Rh [Fm-3m], Cu-N pair (Cu on Rh's site and interstitial N), 108-site supercell by DFT-r2SCAN → Cu-N distance (in the most stable configuration found) 3.32 Å
reactant complex of the gas-phase ligand exchange Cu(iPr-amd) + SiCl4 → CuCl + SiCl3N(C(CH3)(NCH(CH3)2))(CH(CH3)2), singlet; iPr-amd: N,N'-diisopropylacetamidinate by ωB97X-D3(BJ) → Cu-N distance (bond that the reaction breaks) 2.01 Å, Cu-N Mayer bond order (bond that the reaction breaks) 0.94, Si-Cl distance (bond that the reaction breaks) 2.06 Å, Si-Cl Mayer bond order (bond that the reaction breaks) 1.06, Cu-Cl distance (bond that the reaction forms) 2.27 Å, Cu-Cl Mayer bond order (bond that the reaction forms) 0.40